Simulation summary

zinc blende AlN with Be on 25% of the cation sites and Zr on 25% of the cation sites, stress-free, one quasi-random Al24Be12Zr12N48 cell; HSE06 on r²SCAN+rVV10 geometries (remark: not checked against measurements); energy relative to the rock salt phase: -72.1 meV per formula unit